Within HSE06, an ordinary As-As bond with 2 additional fluorine atoms close to the interface between an Al2O3 overlayer and As-terminated In0.5Ga0.5As(001) (d = 1.2 Å into In0.5Ga0.5As, interface 1: upper As-term. In0.5Ga0.5As(001)/Al2O3) (remark: one site in one model; the passivant doesn't stay bonded at the defect; the defect moves or rebonds away from this site; includes a wider rearrangement of the stack; not checked against measurements) is found to have a binding energy (positive if bound) relative to 2 separate atoms of interstitial F 8.6 Å into the In0.5Ga0.5As (Fermi level at the VBM of In0.5Ga0.5As) of 4.07 eV, a binding energy (positive if bound) relative to 2 separate atoms of interstitial F 8.6 Å into the In0.5Ga0.5As (Fermi level at mid-gap of In0.5Ga0.5As) of 3.81 eV and a binding energy (positive if bound) relative to 2 separate atoms of interstitial F 8.6 Å into the In0.5Ga0.5As (Fermi level at the CBM of In0.5Ga0.5As) of 3.30 eV.